DFT results

When orthorhombic Al2ZnPtPd2 in No. 26 is calculated with r2SCAN, from the optical spectrum, the plasma energy of the free electrons is 7.17 eV. We ran DFT (r2SCAN) on cubic Rh2CdSe4 in No. 227 and found that its volume is 21.9 Å³ per atom. When BiSbB6O12 in P2 is calculated with r2SCANh, the energy of formation is -2.30 eV per atom. When trigonal Ti4La4BaO15 in No. 147 is calculated with DFT (r2SCAN), the density is 6.11 g/cm³, the energy above competing phases is 21 meV/atom and the cohesive energy is 6.88 eV/atom. We ran Boltzmann equation in r2SCAN on ZnBe3Te4 in P-43m and found that its share of the lattice thermal conductivity that is tunnelling between modes at 300 K by the Boltzmann equation in r2SCAN is 0.72 %, its ratio of the best direction's lattice thermal conductivity to the worst's at 300 K by the Boltzmann equation in r2SCAN is 1.00, its lattice thermal conductivity in r2SCAN at 300 K in the worst direction is 24.2 W/(m K), its mean width of the phonons, as a share of their frequency, at 300 K by the Boltzmann equation in r2SCAN is 0.46 % and its mean lattice thermal conductivity at 300 K by the Boltzmann equation in r2SCAN is 24.18 W/(m K). When rhombohedral molybdic anhydride in No. 161 is calculated with r2SCAN+U, at 0 K, by one route, the spontaneous polarisation is 99.0 μC/cm². We ran DFT (r2SCAN) on tetragonal SnZnCo4MnZr in No. 123 and found that its bulk modulus is 131 GPa. We ran r2SCAN+rVV10 on monoclinic HgTe3 in No. 5 and found that its energy of formation is -0.07 eV per atom.